DFT results

crystal & space group & system & functional & remark & result \\
\hline
EuRh2Ge2 & I4/mmm & (100) surface, 4.1 Å film & PBEsol & doubtful & density of states within about 0.2 eV of the Fermi level 1.260 states/eV per atom \\
Pt4InP & P4/mmm & neutral In vacancy, 24-atom cell & r2SCAN & - & mean outward shift of the defect site's first shell of neighbours 0.001 Å; largest shift of a host atom 0.028 Å \\
triclinic Pd$_3$InAs & #1 & silver substituting for indium (site 1 of 2), 1/6 substitution & SOGGA & - & density of states within about 0.4 eV of the Fermi level 0.411 states/eV per atom \\
rhombohedral Na$_4$InRh$_3$Se$_8$ & #166 & - & HSE06 & - & hole mass (harmonic mean over directions) 0.710 m_e; energy of mixing from NaRhSe2 and NaInSe2 in the R-3m structure 17.06 meV/atom \\